formula  case  functional  remark  shortest Cr-N distance from the solute [Å]  shortest Cr-Rh distance from the solute [Å]  Bader charge of the Cr solute [e]  Hirshfeld magnetic moment of the Cr solute [μB]  Voronoi volume of the Cr solute [Å³]
interfacial Cr in the Rh(111)/Si$_{3}$N$_{4}$(0001) coincidence interface (beta polymorph of Si$_{3}$N$_{4}$)  most stable site, one solute atom per 1.56 nm², matched at 25:3 surface cells, rotated by 30°, Si3N4 strained by 2% and 2%  r²SCAN  an idealized interface, with no sites tried inside the Si3N4  1.97  2.62  1.15  2.80  14.3